Computed values

[r²SCAN] NbRuPt2 (P4/mmm): D(E) averaged from about 0.2 eV below to about 0.2 eV above EF = 0.617 states/eV per atom, Fermi-surface average of vF = 3.988 10⁵ m/s, direction-averaged Drude plasma frequency = 4.904 eV, intraband plasma energy for polarisation parallel to the basal plane = 4.439 eV, Drude plasma frequency for light polarized along c = 5.722 eV, ⟨ρλ⟩ (orientational average) = 10.52 10⁻¹⁶ Ω m²
[PBEsol] NbCu2 (P6/mmm): incompressibility = 185 GPa
[HSE06] CsRbH4P2 (Pm) (remark: doubtful: it includes the strain energy of another functional's geometry): heat of formation = -0.3 eV per atom
[PBEsol] CuHg2ScSe4 (I-4): lowest optical-branch frequency at the BZ center (negative for an imaginary mode) = 27.54 cm-1
[r²SCAN] GeSiO4 (Cmmm), -2% (001) biaxial strain: cell length a = 5.926 Å, lattice parameter b = 5.990 Å, c = 2.809 Å, density = 5.485 g/cm³, mean nearest-neighbour (NN) spacing = 1.784 Å, shortest bond length from Ge to its first coordination sphere = 1.855 Å
[rVV10] PtSeSO8 (Cm) (remark: without LO-TO splitting): top zone-centre optical mode = 1252 cm-1
[GAM] BaSrScSbO6 (Cm) (remark: doubtful: the cell and its end members may not have kept one structure): alloy formation enthalpy from the C2/m parent compounds Sr2ScSbO6 and Ba2ScSbO6 = 10.67 meV per atom
[HSEsol] NiIn (P6/mmm), on the lattice of CuIn: calculated bandgap energy = 0.0 eV
[vdW-DF2] NbSnS4 (C2/m): calculated bandgap energy = 0.0 eV
[HSE06] CdPbBr6 (R-3): lowest optical-branch frequency at the BZ center (negative for an imaginary mode) = 32.72 cm-1
[r²SCAN] Li2AcBSe2S2 (Fmm2): heat of formation = -1.5 eV per atom
[HSE06] BaPd3Ga2 (P6/mmm): D(E) averaged from about 0.2 eV below to about 0.2 eV above EF = 0.301 states/eV per atom, polycrystalline shear modulus in the Voigt-Reuss-Hill approximation = 38.11 GPa, Hill-averaged Young's modulus = 100.7 GPa, elastic modulus C11 = 130.3 GPa, elastic modulus C12 = 53.20 GPa, elastic modulus C13 = 81.76 GPa
[PBEsol] BaAu (P63/mmc): heat of formation = -0.6 eV per atom
[PBEsol] GaAl5N5P (P3m1), +1% biaxial strain in the (0001) plane (remark: doubtful): 300 K lattice-scattering resistivity in the basal plane = 189.0 μΩ-cm, ρph(300 K) along c = 832.9 μΩ-cm, EPC constant λ = 0.752, electronic mean free path at T = 300 K = 4.572 nm
[rSCAN] Ca3PN3 (P4/mmm): D(E) averaged from about 0.2 eV below to about 0.2 eV above EF = 0.377 states/eV per atom
[HSE06] Mg3IrGa3Ge2 (P-62m): volume = 18 Å³ per atom